Computed values

compound	space group	functional	DOS near E_F (about ±0.4 eV) [states/eV per atom]
NbW3S4Se4	Imm2	rVV10	0.337